## initially bare Cu(111), after adsorbing 27.3 F per nm², removal of one surface atom as CuF2(g), 0.66 nm² cell
RPBE//r2SCAN+rVV10 results
remark: not checked against measurements; a rebuilt layer, which a real surface needn't reach; an upper bound
energy required for removal at the least strongly held site found, any ligands being taken from the surface: 1.65 eV

## Si(110):H, one H on each top Si atom, after substituting F for 9.6 H per nm², removal of one surface atom as SiF2(g), 1.25 nm² surface cell
rev-vdW-DF2//r2SCAN+rVV10 results
remark: not checked against measurements; an upper bound
energy required for removal at the least strongly held site found, any ligands being taken from the surface: 2.93 eV

## surface obtained from bare a-HfO₂ by exchanging 2.5 O per nm² for 2 F apiece, removal of one surface atom as HfF4(g), 1.20 nm² surface cell
RPBE//r2SCAN+rVV10 results
remark: not checked against measurements; a rebuilt layer, which a real surface needn't reach; an upper bound; one patch of a glass that a learned potential made
energy required for removal at the least strongly held site found, any ligands being taken from the surface: 3.93 eV

## O-adsorbed TiN(100) (θ = 2.8 O/nm², initially adsorbate-free surface), removal of one surface atom as TiO(g), 0.71 nm² surface cell
r2SCAN+rVV10 results
remark: not checked against measurements; a rebuilt layer, which a real surface needn't reach; an upper bound
energy required for removal at the least strongly held site found, any ligands being taken from the surface: 7.02 eV

## Si₀.₅Ge₀.₅(100)-(2×1), initially with one H on each dimer atom, in which 6.5 H per nm² have been swapped for Cl, removal of one surface atom as SiCl(g), 1.23 nm² surface cell
HSE06//r2SCAN+rVV10 results
remark: not checked against measurements; an upper bound; one random arrangement of the alloy
energy required for removal at the least strongly held site found, any ligands being taken from the surface: 5.25 eV

## initially bare NiAl(110), after adsorbing 1.1 Cl per nm², removal of one surface atom as Ni(g), 0.92 nm² cell
RPBE//r2SCAN+rVV10 results
remark: not checked against measurements; an upper bound
energy required for removal at the least strongly held site found, any ligands being taken from the surface: 4.77 eV

## hydroxylated α-Al2O3(0001), with 15.3 bridging OH per nm², after adsorbing 5.8 HCl per nm², removal of one surface atom as AlCl3(g), 1.37 nm² cell
RPBE//r2SCAN+rVV10 results
remark: not checked against measurements; an upper bound
energy required for removal at the least strongly held site found, any ligands being taken from the surface: 1.82 eV

## W(110) + 10.6 F/nm² (adsorbed on the bare surface), removal of one surface atom as W(g), 0.85 nm² surface cell
r2SCAN+rVV10 results
remark: not checked against measurements; an upper bound
energy required for removal at the least strongly held site found, any ligands being taken from the surface: 8.37 eV

## previously adsorbate-free (100) face of MgO loaded with 8.5 HCl per square nanometer, removal of one surface atom as H2O(g), 1.41 nm² surface cell
r2SCAN+rVV10 results
remark: not checked against measurements; a rebuilt layer, which a real surface needn't reach; an upper bound
energy required for removal at the least strongly held site found, any ligands being taken from the surface: 2.27 eV

## NH₂/NH-terminated a-Si₃N₄ with 5.2 HCl/nm² adsorbed (rearranged structure), removal of one surface atom as NH3(g), 1.16 nm² surface cell
RPBE//r2SCAN+rVV10 results
remark: not checked against measurements; a rebuilt layer, which a real surface needn't reach; an upper bound; one patch of a glass that a learned potential made
energy required for removal at the least strongly held site found, any ligands being taken from the surface: 0.88 eV

## OH-terminated a-InGaZnO₄ (rearranged) after substitution of Cl for 6.9 OH per nm², removal of one surface atom as ZnCl2(g), 1.16 nm² surface cell
r2SCAN+rVV10 results
remark: not checked against measurements; a rebuilt layer, which a real surface needn't reach; an upper bound; one patch of a glass that a learned potential made
energy required for removal at the least strongly held site found, any ligands being taken from the surface: 3.52 eV

## originally adsorbate-free Ge(100) with buckled dimer rows in p(2×2) order, with 6.3 H nm⁻² added by adsorption, removal of one surface atom as GeH2(g), 1.28 nm² surface cell
RPBE//r2SCAN+rVV10 results
remark: not checked against measurements; an upper bound
energy required for removal at the least strongly held site found, any ligands being taken from the surface: 3.72 eV

## initially pristine wurtzite-phase ZnO (10-10) after 1 O → 2 Br exchange at 6.0 O per nm², removal of one surface atom as ZnBr2(g), 1.34 nm² surface cell
RPBE//r2SCAN+rVV10 results
remark: not checked against measurements; an upper bound
energy required for removal at the least strongly held site found, any ligands being taken from the surface: -0.61 eV

## Mo(110) + 14.3 F/nm² (adsorbed on the bare surface), removal of one surface atom as Mo(g), 0.84 nm² surface cell
RPBE//r2SCAN+rVV10 results
remark: not checked against measurements; an upper bound
energy required for removal at the least strongly held site found, any ligands being taken from the surface: 6.01 eV

## initially clean bixbyite In₂O₃(111) with 5.1 O atoms per nm² each replaced by 2 Cl, removal of one surface atom as InCl3(g), 1.78 nm² surface cell
HSE06//r2SCAN+rVV10 results
remark: not checked against measurements; a rebuilt layer, which a real surface needn't reach; an upper bound
energy required for removal at the least strongly held site found, any ligands being taken from the surface: 0.33 eV

## 4H-SiC(0001), with one H on each top Si atom, after adsorbing 4.1 HCl per nm², removal of one surface atom as SiHCl2(g), 0.98 nm² surface cell
RPBE//r2SCAN+rVV10 results
remark: not checked against measurements; a rebuilt layer, which a real surface needn't reach; an upper bound; on the hexagonally stacked one of this polytype's two terraces
energy required for removal at the least strongly held site found, any ligands being taken from the surface: 3.05 eV

## previously adsorbate-free (110) face of InP loaded with 4.1 HBr per square nanometer, removal of one surface atom as PBr3(g), 1.47 nm² surface cell
rev-vdW-DF2//r2SCAN+rVV10 results
remark: not checked against measurements; an upper bound
energy required for removal at the least strongly held site found, any ligands being taken from the surface: 4.95 eV

## Ru(0001) + 1.3 S/nm² (adsorbed on the bare surface), removal of one surface atom as Ru(g), 0.76 nm² surface cell
r2SCAN+rVV10 results
remark: not checked against measurements; an upper bound
energy required for removal at the least strongly held site found, any ligands being taken from the surface: 8.68 eV

## hydroxylated β-Ga₂O₃(010) (5.8 terminal and 5.8 bridging OH/nm²) after adsorption of 0.7 HCl/nm², removal of one surface atom as H2O(g), 1.37 nm² surface cell
HSE06//r2SCAN+rVV10 results
remark: not checked against measurements; an upper bound
energy required for removal at the least strongly held site found, any ligands being taken from the surface: 0.62 eV

## initially bare Al(110), after adsorbing 13.3 Cl per nm², removal of one surface atom as AlCl(g), 0.90 nm² cell
RPBE//r2SCAN+rVV10 results
remark: not checked against measurements; a rebuilt layer, which a real surface needn't reach; an upper bound
energy required for removal at the least strongly held site found, any ligands being taken from the surface: 2.11 eV

## initially bare Ag(100), after adsorbing 18.1 Br per nm², removal of one surface atom as AgBr(g), 1.33 nm² cell
r2SCAN+rVV10 results
remark: not checked against measurements; a rebuilt layer, which a real surface needn't reach; an upper bound
energy required for removal at the least strongly held site found, any ligands being taken from the surface: 3.21 eV

## Ir(111), with a quarter layer of O in fcc hollows (2×2), after adsorbing 11.8 Cl per nm², removal of one surface atom as IrCl3(g), 1.02 nm² surface cell
r2SCAN+rVV10 results
remark: not checked against measurements; a rebuilt layer, which a real surface needn't reach; an upper bound; r2SCAN+rVV10's magnetism here may be an artefact
energy required for removal at the least strongly held site found, any ligands being taken from the surface: 3.97 eV

## Pt(110) + 9.2 Cl/nm² (adsorbed on the bare surface), removal of one surface atom as PtCl2(g), 0.87 nm² surface cell
rev-vdW-DF2//r2SCAN+rVV10 results
remark: not checked against measurements; an upper bound
energy required for removal at the least strongly held site found, any ligands being taken from the surface: 3.28 eV

## H-adsorbed AlN(10-10) (θ = 4.3 H/nm², initially adsorbate-free surface), removal of one surface atom as NH3(g), 0.93 nm² surface cell
r2SCAN+rVV10 results
remark: not checked against measurements; an upper bound
energy required for removal at the least strongly held site found, any ligands being taken from the surface: 6.09 eV